Calculated properties

According to binary-encounter-Bethe (BEB) theory on G0W0 levels//ωB97X-D3(BJ), gaseous ScH(tBu)2 (name: bis(tert-butyl)hydridoscandium) (remark: not checked against measurements) has a total electron-impact ionization cross section Q_ion(8 eV) of 0.150 Å², a total electron-impact ionization cross section Q_ion(10 eV) of 1.25 Å², a total electron-impact ionization cross section Q_ion(12 eV) of 2.55 Å², a total electron-impact ionization cross section Q_ion(15 eV) of 5.65 Å², a total electron-impact ionization cross section Q_ion(20 eV) of 12.3 Å² and a total electron-impact ionization cross section Q_ion(30 eV) of 21.4 Å². At the binary-encounter-Bethe (BEB) theory on G0W0 levels//ωB97X-D3(BJ) level, gaseous ScH2 (name: scandium dihydride) (remark: not checked against measurements) shows a total electron-impact ionization cross section Q_ion(8 eV) of 0.173 Å², a total electron-impact ionization cross section Q_ion(10 eV) of 0.564 Å², a total electron-impact ionization cross section Q_ion(12 eV) of 1.47 Å², a total electron-impact ionization cross section Q_ion(15 eV) of 2.70 Å², a total electron-impact ionization cross section Q_ion(20 eV) of 4.11 Å² and a total electron-impact ionization cross section Q_ion(30 eV) of 5.44 Å².